HSE run on silicon, In–vacancy pair (In_{Si}–v_{Si}), charge -1, spin 1, about D3d symmetry, nucleus: Si with 3 Si at 2.35 to 2.39 Å and 1 In at 2.83 Å, with the most spin, mean of 6 alike (remark: the isotropic part lacks core polarization) finished: ²⁹Si principal hyperfine coupling constant (smallest in magnitude) = -85.0 MHz, middle principal silicon-29 HFC value by magnitude = -85.2 MHz, largest-magnitude principal component of A(²⁹Si) = -119 MHz
HSE run on 4H-SiC [P63mc], interstitial Co, 4H polytype, charge +1, spin 1, about C3v symmetry, nucleus: Si with 4 C at 1.87 to 1.88 Å, 3.96 Å from the atom with the most spin, mean of 3 alike (remark: the isotropic part lacks core polarization) finished: ²⁹Si principal hyperfine coupling constant (smallest in magnitude) = -14.8 MHz, middle principal silicon-29 HFC value by magnitude = -14.8 MHz, largest-magnitude principal component of A(²⁹Si) = -20.3 MHz